First-principles data

PBEsol ΔSCF on r2SCAN+rVV10 geometries run on bare Ge(100), with buckled dimers (p(2×2)), surface Ge atom (bonded to 3 Ge, and to C of the adsorbate; 0.5 Å below the adsorbate-free surface's top heavy atom) beside intact adsorbed acetylacetone (enol), coverage 0.78 per nm² (remark: a 3p hole stands in for the 3d one) finished: Ge 3d5/2 BE (vs. E_vac of the adsorbate-free surface, one-point calibration to experiment) = 33.76 eV, germanium 3d5/2 core-electron binding energy shift (ΔCEBE) from the same level in the substrate = -0.06 eV
HSE06 ΔSCF on r2SCAN+rVV10 geometries run on H-terminated Si0.5Ge0.5(100)-(2×1) (one H per dimer atom), surface Ge atom (bonded to H and 2 Ge, and to Al of the adsorbate; 0.2 Å above the adsorbate-free surface's top heavy atom) beside reacted AlEt3 (split into C4H10Al (on Ge) and C2H5 (on Si)), 0.82 nm⁻² coverage (remark: its lab check passed, but had no case like this; one random arrangement of the alloy; a 3p hole stands in for the 3d one; other products may be lower) finished: Ge 3d5/2 BE (vs. E_vac of the adsorbate-free surface, one-point calibration to experiment) = 33.57 eV, germanium 3d5/2 core-electron binding energy shift (ΔCEBE) from the same level in the substrate = -0.12 eV